BaSrTi₂O₆ (P4mm), +3% biaxial strain in the (001) plane by rSCAN (remark: doubtful) => hole effective mass mh* harmonically averaged over directions 1.236 m_e
CoCu (P-6m2), +1.6% uniaxial strain along [11-20] by DFT-PBEsol => a-axis length 2.453 Å, cell parameter along the c axis 4.153 Å, volumetric mass density 9.291 g/cm³, average nearest-neighbor distance 2.453 Å, shortest Co nearest-neighbour distance 2.453 Å, maximum distance from Co to its first-shell neighbors 2.527 Å